Calculated properties

r2SCAN run on Sn2MgBa (Pnma, #62) finished: bare Drude plasma energy = 1.56 eV, lowest unscreened intraband plasma energy over electric-field directions = 0.86 eV, lowest plasmon frequency = 10.90 eV, solar absorptance at zero transmittance = 49 %, fraction of daylight transmitted by a 10-nm-thick film = 18 %, hyperbolic bandwidth = 0.00 eV